First-principles data

At the r2SCAN+rVV10 shifted to the HSE06 gap level, C6H17Cl3GeO2P2 in P-1, #2 shows a long-wavelength refractive index of 1.70, an electronic part of the relative permittivity (ε_el) of 2.90, a refractive index at a wavelength of 589 nm of 1.74, a Δn(λ → ∞) of 0.059, a birefringence at 589 nm of 0.077 and an Abbe value of 30.

According to r2SCAN+rVV10, AgTeO4 in P2/m, #10 has a splitting between the top valence band and the next same-spin band of 0.20 eV.